Simulation summary

r2SCAN+U run on Cu3In2(PO4)4 in P21/c finished: average Bader charge of Cu = 1.32 e, average Bader charge of In = 2.13 e, average Bader charge of P = 3.87 e, average Bader charge of O = -1.48 e
r2SCAN run on Sr2MnZn3Ge4 in P-4m2 finished: average Bader charge of Sr = 1.39 e, average Bader charge of Mn = 0.58 e, average Bader charge of Zn = 0.04 e, average Bader charge of Ge = -0.87 e